Calculated properties

| formula | system | functional | result |
|---|---|---|---|
| the first transition state in the aqueous cleavage of the Si-Ge bond of Si(OSiH3)2(GeH3)-GeH3 (a cluster model of SiGe under its native oxide) by HF2⁻ | 3 further explicit waters, etchant at 1 mol/L, associative path; at this point: Si-F forms | ωB97M-V/SMD//B3LYP-D4 | Si-Ge WBO (bond to leaving group) 0.91; IAO net charge q(Si) of the central atom 1.14 e; q_IAO(leaving Ge) 0.18 e; Wiberg bond index (WBI) for the incipient Si–F bond 0.18 |
| first intermediate along the pathway for aqueous Si–Ge cleavage by HF in SiGe modeled as the Si(OH)₃-GeH₃ cluster | 3 further explicit waters, etchant at 1 mol/L, associative path; at this point: adduct | ωB97M-V/SMD//B3LYP-D4 | Si-Ge WBO (bond to leaving group) 0.85; IAO net charge q(Si) of the central atom 1.60 e; q_IAO(leaving Ge) 0.10 e; Wiberg bond index of the newly formed Si–F bond 0.46 |
| first TS in the Si-Ge bond-breaking reaction of OH⁻(aq) with the SiGe model cluster SiH₂(OH)-Ge(GeH₃)₃ | 3 further explicit waters, etchant at 1 mol/L, associative path; at this point: Si-O forms | ωB97M-V/SMD//B3LYP-D4 | Si-Ge WBO (bond to leaving group) 0.92; IAO net charge q(Si) of the central atom 0.93 e; q_IAO(leaving Ge) -0.18 e; Wiberg bond index (WBI) for the incipient Si–O bond 0.11 |
| first intermediate on the reaction path for Si–Ge cleavage by OH⁻(aq) in SiGe modeled as the SiH(OH)₂-GeH₃ cluster | 3 further explicit waters, etchant at 1 mol/L, associative path; at this point: adduct | ωB97M-V/SMD//B3LYP-D4 | Si-Ge WBO (bond to leaving group) 0.83; IAO net charge q(Si) of the central atom 1.32 e; q_IAO(leaving Ge) 0.06 e |
| the first intermediate in the aqueous cleavage of the Si-Ge bond of SiF3-GeH3 (a cluster model of SiGe) by HF | 3 further explicit waters, etchant at 1 mol/L, associative path; at this point: adduct | ωB97M-V/SMD//B3LYP-D4 | Si-Ge WBO (bond to leaving group) 0.89; IAO net charge q(Si) of the central atom 1.72 e; q_IAO(leaving Ge) 0.12 e |
| first activated complex formed as NH₃ splits the silicon–germanium bond of Si(GeH₃)(OH)₂-GeH₃ (a cluster mimicking SiGe) in aqueous solution | 3 further explicit waters, etchant at 1 mol/L, associative path; at this point: Si-N forms | ωB97M-V/SMD//B3LYP-D4 | Si-Ge WBO (bond to leaving group) 0.90; IAO net charge q(Si) of the central atom 1.13 e; q_IAO(leaving Ge) 0.15 e; Wiberg bond index (WBI) for the incipient Si–N bond 0.22 |
| first transition state in the aqueous cleavage of the Si-Ge bond of SiH2(GeH3)-GeH3 (a cluster model of SiGe) by HO2⁻ (keeping its O-O bond) | 3 further explicit waters, etchant at 1 mol/L, associative path; at this point: Si-O forms | ωB97M-V/SMD//B3LYP-D4 | Si-Ge WBO (bond to leaving group) 0.97; IAO net charge q(Si) of the central atom 0.37 e; q_IAO(leaving Ge) 0.20 e; Wiberg bond index (WBI) for the incipient Si–O bond 0.17 |
| the first transition state in the aqueous cleavage of the Si-Ge bond of SiH(GeH3)(OH)-GeH3 (a cluster model of SiGe) by HF | 3 further explicit waters, etchant at 1 mol/L, associative path; at this point: Si-F forms and 2 H transfers | ωB97M-V/SMD//B3LYP-D4 | Si-Ge WBO (bond to leaving group) 0.93; IAO net charge q(Si) of the central atom 0.81 e; q_IAO(leaving Ge) 0.16 e; Wiberg bond index (WBI) for the incipient Si–F bond 0.28 |
| second transition state in the aqueous cleavage of the Si-Ge bond of Si(OSiH3)2(GeH3)-GeH3 (a cluster model of SiGe under its native oxide) by HF | 3 further explicit waters, etchant at 1 mol/L, associative path; at this point: Si-Ge breaks | ωB97M-V/SMD//B3LYP-D4 | Si-Ge WBO (bond to leaving group) 0.52; IAO net charge q(Si) of the central atom 1.40 e; q_IAO(leaving Ge) -0.16 e |
| Si(GeH₃)(OH)₂-GeH₃ in water | dash indicates the target bond, before onset of attack | ωB97M-V/SMD//B3LYP-D4 | Si-Ge WBO (bond to leaving group) 0.91; IAO net charge q(Si) of the central atom 1.14 e; q_IAO(leaving Ge) 0.15 e; HOMO energy -9.090 eV; LUMO energy level (E_LUMO, potentially a diffuse state) 0.843 eV |
| intermediate in the aqueous oxidation of the Si-Ge bond of Si(OSiH3)2(GeH3)-GeH3 (a cluster model of SiGe under its native oxide) by peracetic acid | 3 further explicit waters, etchant at 1 mol/L, multistep oxidation; at this point: adduct | ωB97M-V/SMD//B3LYP-D4 | Si-Ge WBO (bond to leaving group) 0.88; IAO net charge q(Si) of the central atom 1.12 e; q_IAO(leaving Ge) 0.16 e |
| second intermediate in the aqueous cleavage of the Si-Ge bond of Si(GeH3)2(OH)-GeH3 (a cluster model of SiGe) by F⁻ | 3 further explicit waters, etchant at 1 mol/L, associative path; at this point: with the bond broken and a new group on the center | ωB97M-V/SMD//B3LYP-D4 | Si-Ge WBO (bond to leaving group) 0.13; IAO net charge q(Si) of the central atom 1.14 e; q_IAO(leaving Ge) -0.34 e; Wiberg bond index of the newly formed Si–F bond 0.55 |
| second transition state in the aqueous oxidation of the Si-Ge bond of Si(SiH3)2(OH)-GeH3 (a cluster model of SiGe) by peracetic acid | 3 further explicit waters, etchant at 1 mol/L, multistep oxidation; at this point: Ge-O forms, Si-Ge breaks and O-O breaks | ωB97M-V/SMD//B3LYP-D4 | Si-Ge WBO (bond to leaving group) 0.77; IAO net charge q(Si) of the central atom 0.78 e; q_IAO(leaving Ge) 0.15 e |
| first TS in the Si-Ge bond-breaking reaction of OH⁻(aq) with the SiGe model cluster SiH(OH)₂-GeH₃ | 3 further explicit waters, etchant at 1 mol/L, associative path; at this point: Si-O forms | ωB97M-V/SMD//B3LYP-D4 | Si-Ge WBO (bond to leaving group) 0.89; IAO net charge q(Si) of the central atom 1.26 e; q_IAO(leaving Ge) 0.12 e; Wiberg bond index (WBI) for the incipient Si–O bond 0.20 |
| second intermediate in the aqueous cleavage of the Si-Ge bond of SiH(GeH3)2-GeH3 (a cluster model of SiGe) by F⁻ | 3 further explicit waters, etchant at 1 mol/L, associative path; at this point: with the bond broken and a new group on the center | ωB97M-V/SMD//B3LYP-D4 | Si-Ge WBO (bond to leaving group) 0.07; IAO net charge q(Si) of the central atom 0.75 e; q_IAO(leaving Ge) -0.30 e; Wiberg bond index of the newly formed Si–F bond 0.54 |
| second transition state in the aqueous oxidation of the Si-Ge bond of SiH2(OH)-GeH3 (a cluster model of SiGe) by peracetic acid | 3 further explicit waters, etchant at 1 mol/L, multistep oxidation; at this point: 2 H transfers | ωB97M-V/SMD//B3LYP-D4 | Si-Ge WBO (bond to leaving group) 0.92; IAO net charge q(Si) of the central atom 0.91 e; q_IAO(leaving Ge) 0.12 e |